Calculated properties

HfSn5N8 (I-4)
functional: r²SCAN
volume: 15 Å³/atom

TlGaOSe (Pmm2)
functional: PBEsol
volume: 22 Å³/atom